DFT results

Compound	Space group	Case	Functional	Magnetic moment [μB/atom]
orthorhombic CuGeO3	Pmma	-	SOGGA	0.19
MnNiSn(110) surface	F4̄3m, no. 216	6.1 Å film	r²SCAN+rVV10	1.49
Fe₂Pd₈Al(100) surface	C2/m, no. 12	6.6 Å film	hybrid DFT (HSE06)	0.76
YScMn₂CSi₂(010) surface	Cm, no. 8	7.4 Å film	hybrid DFT (HSE06)	0.99